Crystal & Space group & Case & Functional & Remark & ω_max(Γ) [cm-1] \\
\hline
rock-salt VC & - & - & optB86b-vdW & without LO-TO splitting & 556 \\
Al₃P₂As & P3m1 & +1.5% uniaxial strain parallel to [0001] & GGA-PBEsol & without LO-TO splitting & 426 \\
titanium zirconium vanadium silicide TiZr₂VSi₄ & Pmm2 & - & PET-OMat-S (machine-learned potential) & without LO-TO splitting & 380 \\
hafnium tantalum niobium oxide HfTa₂NbO₈ & Imm2 & - & MACE-MPA-0 (machine-learned potential) & without LO-TO splitting & 671 \\